First-principles data

| compound | system | method | remark | result |
|---|---|---|---|---|
| GeH2(OH)⁺ + OH⁻ channel in the electron-impact ion-pair dissociation of gas-phase GeH2(OH)2 | - | ωB97M-V//ωB97X-D3(BJ) | not checked against measurements | thermochemical reaction threshold ΔE(0 K) 10.18 eV |
| adsorbate-free Si0.5Ge0.5(100) with p(2×2) dimer buckling | AsH3 adsorbed, supercell area 1.22 nm², p_gas = 10 Pa | transition-state theory on r2SCAN+rVV10 | not checked against measurements; one random arrangement of the alloy | log10 of the equilibrium fractional coverage by the intact molecule at 250 °C, ignoring reactions -2.8 |
| dissociation of Al(Me-amd)I* into Al(Me-amd)* and I* on Al/Co-terminated CoAl(110) | Me-amd: N,N'-dimethylacetamidinate | harmonic transition-state theory on RPBE//rev-vdW-DF2 | a bond is so stretched that an adsorbate may be little more than its pieces | log10(kf/s⁻¹) at 200 °C 10.9; log10(kf/s⁻¹) at 300 °C 11.2; log10(kf/s⁻¹) at 400 °C 11.3 |
| decomposition of surface-bound CH2C(O)CHC(C)O to surface-bound CH2C(O)CHCC and oxygen adatom on Ru(10-11) | - | RPBE//rev-vdW-DF2 | - | intrinsic activation energy of the surface step, from the adsorbed reactant 1.00 eV |
| amorphous ZrO2 | reaction Zr-O + H2 → Zr-H + H-O of one molecule with one Zr-O bond, at one 2.16 Å bond picked for a low product, with the attacked Zr bonded to 6 O, and the leaving O to 3 Zr at angles of 101° and 102° to the bond | PBE0-D3(BJ) on r2SCAN+rVV10 geometries | not checked against measurements; a learned potential made the glass; other bonds change too; the search is unsure in glasses with a metal; includes a lasting rearrangement of the glass | initial-state energy (molecule next to the bond) referenced to the free gas and the bare glass 0.94 eV |
| the gas-phase dissociative electron attachment e⁻ + SeCl(OEt) → SeCl⁻ + OEt | - | CCSD(T)//ωB97X-D3(BJ) | not checked against measurements; a structure keeps a stray imaginary mode | thermochemical reaction threshold ΔE(0 K) -0.02 eV |
| freestanding (011)-oriented Hf0.5Zr0.5O2 thin film 8 cation layers thick, cut from the ferroelectric orthorhombic Pca2_1 phase | Ps along c, interleaved Hf and Zr atomic layers, double-sided H2O adsorption, 1 per side per 37 Å² cell | r2SCAN+rVV10 | not checked against measurements; it may have no barrier to the lower form; only metastable | layer-averaged bond length for cation layer 7 (layer 1 at the positive polar face) 2.128 Å; layer-averaged bond length for cation layer 8 (layer 1 at the positive polar face) 2.093 Å |
| one copper atom on free-standing monolayer 1H-MoS2 with one molybdenum vacancy | - | RPBE on r2SCAN+rVV10 geometries | the same calculation in r2SCAN+rVV10 missed its lab check | −ΔE_ads at the most stable site, relative to the free atom 3.99 eV; energy at the global minimum site vs. adatom on the pristine sheet -3.21 eV |